Calculations on ordered Sn0.25Ge0.75S in Pm (T = 600 K) with r²SCAN+rVV10 yield a lattice thermal conductivity (k_L) of 1.8 W/(m K), an isotopically pure lattice thermal conductivity of 1.8 W/(m K), a phonon thermal conductivity for a grain size of 100 nm of 1.5 W/(m K), a phononic thermal diffusivity of 0.96 mm²/s, a volumetric heat capacity at constant volume of 1.86 MJ/(m³ K) and a heat-capacity-weighted mean anharmonic linewidth relative to frequency (%) of 3.5.

Calculations on TiCs2Ge3O9 in P63/m (T = 300 K) with DFT-r2SCAN yield a lattice thermal conductivity (k_L) of 2.0 W/(m K), an isotopically pure lattice thermal conductivity of 2.0 W/(m K), a phonon thermal conductivity for a grain size of 100 nm of 1.6 W/(m K), a phononic thermal diffusivity of 1.0 mm²/s, a volumetric heat capacity at constant volume of 2.01 MJ/(m³ K) and a heat-capacity-weighted mean anharmonic linewidth relative to frequency (%) of 2.9.

With DFT-r2SCAN, we obtain for PtCoCuS4 in Imma (T = 600 K) a lattice thermal conductivity (k_L) of 9.2 W/(m K), an isotopically pure lattice thermal conductivity of 9.2 W/(m K), a phonon thermal conductivity for a grain size of 100 nm of 5.0 W/(m K), a phononic thermal diffusivity of 3.8 mm²/s, a volumetric heat capacity at constant volume of 2.44 MJ/(m³ K) and a heat-capacity-weighted mean anharmonic linewidth relative to frequency (%) of 1.6.

With DFT-r2SCAN, we obtain for CdAl2SeS3 in P1 (at 300 K) a lattice contribution to the thermal conductivity parallel to a of 6.2 W/(m K), a LTC along the b-axis of 6.0 W/(m K) and a κ_lat (c axis) of 6.8 W/(m K).

With r²SCAN+rVV10, we obtain for PbZrO3 in R-3 (at 300 K) a lattice thermal conductivity (k_L) of 5.1 W/(m K), an isotopically pure lattice thermal conductivity of 5.1 W/(m K), a phonon thermal conductivity for a grain size of 100 nm of 3.3 W/(m K), a phononic thermal diffusivity of 2.4 mm²/s, a volumetric heat capacity at constant volume of 2.07 MJ/(m³ K) and a heat-capacity-weighted mean anharmonic linewidth relative to frequency (%) of 2.4. Experiment gives PbZrO3 (Pbam) a thermal conductivity of 0.0136 W/(cm K), or 1.36 W/(m K) (ceramic, 345.2 K, 74.5% dense, measured in vacuum).

With DFT-r2SCAN, we obtain for TiHf2Ba3O9 in P-3m1 (T = 600 K) a lattice contribution to the thermal conductivity parallel to a of 3.1 W/(m K), a LTC along the b-axis of 3.1 W/(m K) and a κ_lat (c axis) of 3.2 W/(m K).

With r²SCAN+rVV10, we obtain for Ba2GeSe2S2 in P21/m (T = 600 K) a lattice thermal conductivity (k_L) of 0.67 W/(m K), an isotopically pure lattice thermal conductivity of 0.67 W/(m K), a phonon thermal conductivity for a grain size of 100 nm of 0.59 W/(m K), a phononic thermal diffusivity of 0.48 mm²/s, a volumetric heat capacity at constant volume of 1.41 MJ/(m³ K) and a heat-capacity-weighted mean anharmonic linewidth relative to frequency (%) of 6.3.

Calculations on LaPS4 in I41/acd (T = 300 K) with r²SCAN+rVV10 yield a lattice thermal conductivity (k_L) of 2.3 W/(m K), an isotopically pure lattice thermal conductivity of 2.3 W/(m K), a phonon thermal conductivity for a grain size of 100 nm of 1.3 W/(m K), a phononic thermal diffusivity of 1.6 mm²/s, a volumetric heat capacity at constant volume of 1.45 MJ/(m³ K) and a heat-capacity-weighted mean anharmonic linewidth relative to frequency (%) of 1.9.